Within DFT (r2SCAN), LiAlF4 (lithium tetrafluoroaluminate) [C2/c, monoclinic] is found to have a conduction-band effective mass of 0.67 mₑ. SrCuN (strontium copper nitride) [C2/c, monoclinic] was studied in DFT (r2SCAN), where its conduction-band effective mass equals 0.27 mₑ. Within DFT (r2SCAN), C2 N4 Na1 Y1 [Pbcn, orthorhombic] is found to have a conduction-band effective mass of 1.70 mₑ. C14H17N3O4S [P-1, triclinic] was studied in r2SCAN+rVV10, where its conduction-band effective mass equals 16.00 mₑ. Within r2SCAN+rVV10, Br4 I2 Pt1 Rb2 [I4/mmm, tetragonal] is found to have a conduction-band effective mass of 0.42 mₑ. Within r2SCAN+rVV10, Br5 Sb1 Tl2 [C2, monoclinic] is found to have a conduction-band effective mass of 0.39 mₑ. Na5SiAs3 [P21/c] was studied in DFT (r2SCAN), where its conduction-band effective mass equals 0.77 mₑ. B2 H6 Mg1 O7 [P4_2/n, tetragonal] was studied in DFT (r2SCAN), where its conduction-band effective mass equals 0.55 mₑ. RbInP2Se7 [C2] was studied in r2SCAN+rVV10, where its conduction-band effective mass equals 0.94 mₑ. PbInSe2Br [P21/m] was studied in r2SCAN+rVV10, where its conduction-band effective mass equals 0.40 mₑ. Within DFT (r2SCAN), Ac1 Be1 Br1 F4 [C2/m, monoclinic] is found to have a conduction-band effective mass of 0.49 mₑ. Within r2SCAN+rVV10, Cs2RbTlI4 [P2/m] is found to have a conduction-band effective mass of 0.61 mₑ. Within r2SCAN+U, As1 Ni1 O6 Sb1 [P-31c, trigonal] is found to have a conduction-band effective mass of 0.32 mₑ. Li3RuH7 (lithium ruthenium hydride) [P4_2/mnm, tetragonal] was studied in DFT (r2SCAN), where its conduction-band effective mass equals 0.69 mₑ. Within DFT (r2SCAN), BaHfS3 (barium hafnium sulfide) [Pnma, orthorhombic] is found to have a conduction-band effective mass of 0.39 mₑ. Within r2SCAN+rVV10, LaNiI (lanthanum nickel iodide) [P-3m1, trigonal] is found to have a conduction-band effective mass of 1.70 mₑ.